Computed values

Within HSE06 ΔSCF, a Si atom (bonded to 2 O at 1.62 to 1.65 Å and 2 Si at 2.31 to 2.32 Å; bonded to the added O; 2.5 Å into the Si from the interface) at a regular Si-Si bond with added O (charge 0; 1.5 Å into the Si from the interface) in a stack of SiO2 on Si(001) (model 3) (remark: atoms' shifts narrowly missed their lab check; one small model of the interface; the frozen core made Si's shifts 12% too large in test molecules) is found to have a Si 2p core-level shift (CLS) referenced to the same atom in the defect-free cell of 0.95 eV.